[mBEEF] Zn2PCl (I-42d): mean electron effective mass = 0.24 electron masses
[PBEsol] CuAlSeTe (Cc): mean electron effective mass = 0.10 electron masses
[LDA] monoclinic Mg2Ag4SnGeSe8 (C2, #5) (remark: doubtful: the gap is so narrow that the bands may be inverted): mean electron effective mass = 0.05 electron masses
[LDA] orthorhombic Al3GaSb2As2 (Cmm2, #35): mean electron effective mass = 0.12 electron masses